DFT results

r2SCAN predicts that an In atom (with a share of the trapped electrons; neighbours O at 2.16, 2.28 and 2.52 Å; nearest metal Ga at 3.02 Å; 2.48 Å from the defect) at interstitial H (charge -1; as a hydroxyl; nearest metals In at 2.5 Å, Zn at 2.6 Å, In at 2.7 Å, In at 2.7 Å and Zn at 2.8 Å) in amorphous mixed oxide of indium, gallium and zinc in the atomic proportions 1:2:1 (remark: a learned potential made the glass; it may ionize in a larger cell; metals trap two of the electrons, and in HSE06 such forms are almost never as stable as charge +1; includes a lasting rearrangement of the glass) has a defect-induced increase in the s-electron population of the atom's sphere of 0.37.

r2SCAN gives an In atom (with a share of the trapped electrons; neighbours O at 2.12, 2.17, 2.29 and 2.48 Å; nearest metal Ga at 2.58 Å; 2.09 Å from the defect) at an O vacancy holding one H (charge -1; as H on metal; the missing O was bonded to 1 In and 2 Ga; nearest metals Ga at 1.8 Å, In at 2.1 Å, Ga at 2.1 Å, Ga at 3.4 Å and Ga at 3.6 Å) in amorphous ternary oxide containing indium and gallium in a mole ratio of 1 to 5 (remark: a learned potential made the glass; metals trap two of the electrons, and in HSE06 such forms are almost never as stable as charge +1) a defect-induced increase in the s-electron population of the atom's sphere of 0.23.

r2SCAN gives a Zn atom (with a share of the trapped electrons; neighbours O at 1.87, 2.04 and 2.07 Å; nearest metal Zn at 2.41 Å; 1.91 Å from the defect) at an O vacancy with one H 2.9 Å away (charge -1; as H on metal; the missing O was bonded to 1 In and 3 Zn; the metals nearest to the vacant site are Zn at 1.5 Å, Zn at 1.6 Å, Zn at 1.9 Å, In at 2.7 Å and In at 2.9 Å) in amorphous In-Zn oxide (In:Zn = 1:2) (remark: a learned potential made the glass; metals trap two of the electrons, and in HSE06 such forms are almost never as stable as charge +1) a defect-induced increase in the s-electron population of the atom's sphere of 0.07.

r2SCAN gives a Zn atom (with a share of the trapped electrons; neighbours O at 1.91 and 1.97 Å; nearest metal Ga at 2.41 Å; 2.61 Å from the defect) at interstitial H (charge -1; as a hydroxyl; nearest metals Zn at 2.4 Å, Ga at 2.5 Å, Ga at 2.6 Å, Zn at 2.6 Å and Ga at 2.9 Å) in amorphous ternary oxide containing gallium and zinc in a mole ratio of 1 to 1 (remark: a learned potential made the glass; metals trap two of the electrons) a defect-induced increase in the s-electron population of the atom's sphere of 0.10.

r2SCAN predicts that a Zn atom (with a share of the trapped electrons; neighbours O at 1.93, 1.94 and 2.15 Å; nearest metal In at 2.64 Å; 1.76 Å from the defect) at an O vacancy with one H 3.6 Å away (charge -1; as H on metal; the missing O was bonded to 2 In, 1 Ga and 1 Zn; the metals nearest to the vacant site are Zn at 1.8 Å, In at 1.8 Å, Zn at 2.5 Å, In at 2.7 Å and In at 3.5 Å) in amorphous mixed oxide of indium, gallium and zinc in the atomic proportions 4:1:1 (remark: a learned potential made the glass; it may ionize in a larger cell; metals trap two of the electrons, and in HSE06 such forms are almost never as stable as charge +1) has a defect-induced increase in the s-electron population of the atom's sphere of 0.05.

r2SCAN gives an In atom (with a share of the trapped electrons; neighbours O at 2.13, 2.29, 2.34, 2.56 and 2.57 Å; nearest metal Zn at 2.61 Å; 2.85 Å from the defect) at interstitial H (charge -1; as a hydroxyl; nearest metals Zn at 2.5 Å, Zn at 2.6 Å, Zn at 2.6 Å, Ga at 2.7 Å and In at 2.7 Å) in amorphous mixed oxide of indium, gallium and zinc in the atomic proportions 2:1:3 (remark: a learned potential made the glass; it may ionize in a larger cell; metals trap two of the electrons, and in HSE06 such forms are almost never as stable as charge +1) a defect-induced increase in the s-electron population of the atom's sphere of 0.20.

r2SCAN gives a Zn atom (with a share of the trapped electrons; neighbours O at 1.94 and 2.19 Å; nearest metal Zn at 2.51 Å; 3.98 Å from the defect) at interstitial H (charge -1; as a hydroxyl; nearest metals Zn at 2.3 Å, Zn at 2.5 Å, Zn at 2.8 Å, Zn at 3.0 Å and Zn at 3.4 Å) in amorphous ternary oxide containing gallium and zinc in a mole ratio of 1 to 5 (remark: a learned potential made the glass; metals trap two of the electrons, and in HSE06 such forms are almost never as stable as charge +1; includes a lasting rearrangement of the glass) a defect-induced increase in the s-electron population of the atom's sphere of 0.16.